Simulation summary

(100)-oriented As1 Ba1 Bi1 Cu1 surface in P4/nmm, 10.9 Å thick film; DFT (LDA) (remark: doubtful: it includes the strain energy of another functional's geometry); surface energy per unit area: 0.73 J m-2
(101)-oriented Cr8 Mo1 surface in I4/mmm, 8.1 Å thick film; DFT-PBEsol; surface energy per unit area: 3.70 J m-2
(110)-oriented Ca1 Ru1 Y2 surface in P4/mmm, 7.2 Å thick film; DFT-HSE06 (remark: doubtful: it includes the strain energy of another functional's geometry); surface energy per unit area: 1.01 J m-2
(010)-oriented Bi1 Br1 O2 Sr1 surface in P2_1/m, 6.4 Å thick film; PBEsol+D3(BJ) (remark: doubtful: it includes the strain energy of another functional's geometry); surface energy per unit area: 0.82 J m-2
ScNiAl4 in P21/m, (110) surface, 7.6 Å film; BEEF-vdW (remark: doubtful: it includes the strain energy of another functional's geometry); surface energy per unit area: 1.69 J m-2
(10-11)-oriented Au2 In2 Sn1 surface in P-3m1, 10.1 Å thick film; r2SCAN+SOC; surface energy per unit area: 0.63 J m-2
(100)-oriented Cl4 H1 Na5 surface in I4/mmm, 5.9 Å thick film; WC; surface energy per unit area: 0.40 J m-2
(100)-oriented C1 F1 La1 N2 surface in Cmcm, 5.8 Å thick film; r2SCAN+SOC (remark: doubtful: it includes the strain energy of another functional's geometry); surface energy per unit area: 0.86 J m-2
(100)-oriented Ge1 La1 N1 Pd1 surface in P4/nmm, 5.9 Å thick film; DFT-HSE06 (remark: doubtful: it includes the strain energy of another functional's geometry); surface energy per unit area: 1.11 J m-2
(110)-oriented Ir1 Ni1 Y2 surface in Amm2, 8.4 Å thick film; HSE12 (remark: doubtful: it includes the strain energy of another functional's geometry); surface energy per unit area: 1.20 J m-2
(001)-oriented C2 Nb2 V1 surface in C2/m, 16.5 Å thick film; PET-MAD-S 1.6 (machine-learned potential); surface energy per unit area: 2.76 J m-2
Fe2HfSi2 in Pbcm, (010) surface, 10.4 Å film; SevenNet-l3i5 (machine-learned potential); surface energy per unit area: 2.31 J m-2
LiSnS2 in R-3m, (10-10) surface, 8.7 Å film; DFT-r2SCAN; surface energy per unit area: 0.31 J m-2
(110)-oriented ordered W0.5Mo0.5Si surface in P4mm, 6.7 Å thick film; PET-OMat-S (machine-learned potential); surface energy per unit area: 2.19 J m-2
(100)-oriented Ge1 Li2 Pb1 Se4 surface in I-42m, 6.8 Å thick film; DFT-HSE06; surface energy per unit area: 0.27 J m-2
Mg3Gd in Fm-3m, (110) surface, 5.1 Å film; DFT-HSE06 (remark: not the ground state; doubtful: it includes the strain energy of another functional's geometry); surface energy per unit area: 0.83 J m-2